According to DFT-PBEsol, Ca2Pt2Ga (space group Immm, no. 71) has an E_form of -0.93 eV atom⁻¹.

At the RPA@r²SCAN level, Pt3Hg2 (space group P-3m1, no. 164) shows an E_form of 0.05 eV atom⁻¹.

At the revTPSS level, MgCu2GeTe3Se (space group Cm) (remark: doubtful: it includes the strain energy of another functional's geometry) shows an E_form of -0.26 eV atom⁻¹.

At the DFT-PBEsol level, LaTiPt2Zn (space group I-4m2, no. 119) shows an E_form of -0.82 eV atom⁻¹.

At the DFT (r2SCAN) level, ordered In0.5Al0.5P0.5As0.5 (space group P3m1, no. 156) shows an E_form of -0.50 eV atom⁻¹.

According to AM05+SOC, MgYCu2 (space group P63/mmc, no. 194) (remark: doubtful: it includes the strain energy of another functional's geometry) has an E_form of -0.17 eV atom⁻¹.

According to OFR2, ZrAgGe2 (space group P4/nmm, no. 129) has an E_form of -0.41 eV atom⁻¹.

According to PET-OMat-S (machine-learned potential), TaNiCo4 (space group F-43m, no. 216) has an E_form of -0.10 eV atom⁻¹.

At the DFT (r2SCAN) level, SrCaSi (space group F-43m, no. 216) shows an E_form of -0.48 eV atom⁻¹.

According to DFT (LDA), Rh2PtCuAl4 (space group R-3m) has an E_form of -0.83 eV atom⁻¹.

At the DFT (r2SCAN) level, ReMoB2 (space group Amm2, no. 38) shows an E_form of -0.32 eV atom⁻¹.

At the hybrid DFT (HSE06) level, NbAu (space group Pmma, no. 51) shows an E_form of -0.09 eV atom⁻¹.

According to hybrid DFT (HSE06), MgCd2S3 (space group P3m1, no. 156) has an E_form of -1.05 eV atom⁻¹.

According to hybrid DFT (HSE06), Ni2CuSn (space group I4/mmm, no. 139) (remark: doubtful: it includes the strain energy of another functional's geometry) has an E_form of -0.17 eV atom⁻¹.

According to SCAN, Sr2ZnO3 (space group Immm) (remark: doubtful: it includes the strain energy of another functional's geometry) has an E_form of -2.38 eV atom⁻¹.

According to AM05, Ba2Al7Ge (space group P-4m2) has an E_form of -0.26 eV atom⁻¹.

According to DFT-PBEsol, Al4As3Sb (space group P-4m2) has an E_form of -0.34 eV atom⁻¹.

At the rev-vdW-DF2 level, HfZr2Se6 (space group P-31m, no. 162) shows an E_form of -1.41 eV atom⁻¹.

According to DFT-PBEsol, Cs2RbTlCl4 (space group I4/mmm) has an E_form of -1.74 eV atom⁻¹.

At the MACE-MPA-0 (machine-learned potential) level, Ti2WNbRu4 (space group P4/mmm, no. 123) shows an E_form of -0.35 eV atom⁻¹.

According to DFT-PBEsol, LaYAuZn (space group F-43m, no. 216) has an E_form of -0.53 eV atom⁻¹.

According to DFT-PBEsol, Mg4PdCu (space group I422) has an E_form of -0.31 eV atom⁻¹.

According to DFT-PBEsol, SnCd5Se5Te (space group P3m1) has an E_form of -0.44 eV atom⁻¹.

According to DFT-PBEsol, In4PAs2Sb (space group I-42m) has an E_form of -0.16 eV atom⁻¹.

According to WC, SrCu2O2 (space group I41/amd) has an E_form of -1.38 eV atom⁻¹.

At the PET-OMat-S (machine-learned potential) level, AuCuZn4 (space group C2/m, no. 12) shows an E_form of -0.11 eV atom⁻¹.

According to WC, BaTiS3 (space group P4mm) has an E_form of -1.92 eV atom⁻¹.

At the hybrid DFT (HSE06) level, ordered CdSn0.5Si0.5Sb2 (space group I-4, no. 82) shows an E_form of -0.05 eV atom⁻¹.

According to hybrid DFT (HSE06), ZrInSb2 (space group Amm2, no. 38) (remark: doubtful: it includes the strain energy of another functional's geometry) has an E_form of -0.43 eV atom⁻¹.

According to PET-MAD-S 1.6+D3(BJ) (machine-learned potential), MgSb2F12 (space group P-1) has an E_form of -2.76 eV atom⁻¹.

According to BEEF-vdW, Pt3In (space group P63/mmc, no. 194) has an E_form of -0.32 eV atom⁻¹.

At the DFT-PBEsol level, HfCuGa2 (space group P4/mmm, no. 123) shows an E_form of -0.41 eV atom⁻¹.